DFT results

crystal	method	adatom–Se bond length (shortest) at the lowest-barrier diffusion transition state [angstrom]	adatom height at the transition state of the easiest hop, relative to the clean surface's outermost atom [angstrom]	Bader partial charge at the lowest-barrier hop's transition state [e]	magnitude of the Hirshfeld atomic spin population N↑ − N↓ of the adatom at the easiest hop's saddle point [Bohr magnetons]
a single Mn adatom on monolayer WSe2	r2SCAN+rVV10	2.74	2.19	0.47	5.23